formula	symmetry	theory	remark	formation energy per atom [eV/atom]	lab value
Nb2N	I41/amd	DFT (LDA)	-	-1.1	Nb2N (phase not stated): formation enthalpy -246.9 kJ/mol (298 K)
AlGeP	P3m1	DFT-PBEsol	-	-0.3	-
C6H2Al2Cl2O4	P-1	DFT (r2SCAN)	doubtful: it includes the strain energy of another functional's geometry	-1.0	-
As3Ga2In2Sb	Cm	DFT (r2SCAN)	-	-0.3	-
Co4RhTi3	R-3m	DFT-PBEsol	-	-0.4	-
In7Sn2	P-31m	rSCAN	doubtful: it includes the strain energy of another functional's geometry	0.1	-
Al4C6V3	R-3m	SevenNet-l3i5 (machine-learned potential)	-	-0.2	-
CaTiN2O8	P-3	DFT-PBEsol	-	-1.3	-
Co2Hf2Zn	Immm	DFT-PBEsol	-	-0.4	-
Al4B3Sb7	Imm2	DFT-PBEsol	-	0.2	-
LaLiO2	R-3m	MACE-MPA-0+D3(BJ) (machine-learned potential)	-	-2.9	-
AlTa	Pm-3m	DFT (r2SCAN)	-	0.1	AlTa (phase not stated): formation enthalpy -19.2 kcal/mol (298 K)
Al6Ge2Mn	P-62m	WC	-	-0.1	-
AgAuSeSiSrTe3	P1	DFT-PBEsol	-	-0.5	-
ordered La3Ga0.75Al0.25	P4/mmm	DFT (r2SCAN)	-	-0.3	-
GaPt4Y4	C2/m	DFT (r2SCAN)	-	-1.3	-